Computed values

Within hybrid DFT (HSE06), a complex of a phosphorus-for-silicon substitution and a carbon-for-nitrogen substitution (PSi–CN) in β-Si3N4 (charge +1, spin 1/2, on the N site with 3 Si at a mean 1.73 Å, about Cs symmetry, nucleus: Si with 4 N at 1.72 to 1.78 Å, 4.28 Å from the atom with the most spin, mean of 2 alike) (remark: the isotropic part lacks core polarization) is found to have a ²⁹Si isotropic hyperfine coupling constant of -1.87 MHz and an anisotropic ²⁹Si hyperfine constant b (A∥ = a + 2b) of -0.48 MHz.

Within r²SCAN+rVV10, the etch step (*Ge)(*GeH)(*Si)Si(OH) + H2O(g) → (*Ge)(*GeH)Si(OH)2 + *SiH (H2O breaking the Si-Si back bond) on Si0.5Ge0.5(100)(2×1) with two H per dimer (one on each atom) (1.22 nm² surface cell, reaction at Si breaking its 2.36 Å bond, initial-state bond distances 1.66 Å (O), 2.36 Å (Si), 2.40 Å (Ge) and 2.47 Å (Ge)) (remark: this method missed its lab check on barriers; one random arrangement of the alloy) is found to have an activation energy E_a with respect to the adsorbed reactant state of 1.58 eV, a relative TS energy (separated reactants = 0) of 1.06 eV and a reverse activation barrier of 1.58 eV.

Within r²SCAN+rVV10, monoclinic P21/c HfO2 with 12.5% cation-site Gd doping and 3.12% of O sites vacant for charge compensation (fully relaxed, single Hf28Gd4O62 SQS) (remark: not checked against measurements) is found to have a min(a_pc, b_pc, c_pc) of 5.148 Å, an intermediate pseudocubic lattice parameter of 5.210 Å and a longest cell edge in the pseudocubic setting of 5.302 Å.

Within HSE06-D3(BJ)//r²SCAN+rVV10, the etch step (*Si)GeCl3 → *SiCl + GeCl2(g) (GeCl2 leaving; once the site has reacted with 2 Cl2; Ge in place of the reacting Si atom) on Si(100)-(2×1), with one Cl on each dimer atom (1.18 nm² cell) (remark: r2SCAN+rVV10 missed its lab check on desorption; includes the strain of a crowded layer) is found to have a reaction energy to the separated products of -0.25 eV and a product desorption energy of 0.48 eV.